Calculated properties

- clean RuAl(110) slab, F atom (bonded to Si, and to Al of the surface; one of 2 alike) of intact adsorbed SiF4, surface concentration Γ = 1.00 nm⁻²: PBEsol ΔSCF on r2SCAN+rVV10 geometries (remark: its lab check passed, but had no case like this; partly dissociated, with a bond stretched by over 18%; at best metastable, as a reacted form is lower) core-level F 1s binding energy (from the Fermi level, calibrated to one measured line) 684.84 eV
- (0001)-oriented β-Si3N4 with surface concentrations of 6.0 × 10¹⁴ NH2/cm² and 6.0 × 10¹⁴ NH/cm², F atom (bonded to Si of the surface; accepting an H bond from N) of reacted XeF2 (split into Xe (with no bond to the surface), F (with no bond to the surface) and F (on Si)), surface concentration Γ = 0.67 nm⁻²: r2SCAN ΔSCF on r2SCAN+rVV10 geometries (remark: its lab check passed, but had no case like this; other products may be lower) core-level F 1s binding energy (from the vacuum level of the adsorbate-free surface, calibrated to one measured line) 689.67 eV